Simulation summary

Formula & System & Method & Remark & Result \\
\hline
bare Cu(100) & surface Cu atom (bonded to 8 Cu, and to C of the adsorbate; 0.1 Å above the adsorbate-free surface's top heavy atom; one of 2 alike) beside reacted MgCp2 (split into C5H5Mg (on Cu) and C5H5 (on Cu)), coverage 0.99 per nm² & RPBE ΔSCF on r2SCAN+rVV10 geometries & its lab check passed, but had no case like this; other products may be lower & binding energy of the Cu 2p3/2 photoemission line (zero at the Fermi level, calibrated using one measured line) 932.65 eV; Cu 2p3/2 CLS relative to the substrate component -0.16 eV \\
bare Cu$_2$O(111) surface & surface Cu atom (bonded to H and O, and to Si of the adsorbate; 0.6 Å below the adsorbate-free surface's top heavy atom; one of 2 alike) beside reacted Si2H6 (split into SiH3 (on Cu and O) and SiH3 (on Cu)), surface coverage 0.81 nm⁻² & PBEsol ΔSCF on r2SCAN+rVV10 geometries & its lab check passed, but had no case like this; another termination may be more stable; the surface is metastable, as it has a lower form; includes a rearrangement of the slab; its calibration, in a metal, may not carry over; other products may be lower; less sure for a transition metal in a compound & Cu 2p3/2 binding energy (referenced to the vacuum level of the adsorbate-free surface, calibrated to one measured line) 938.30 eV \\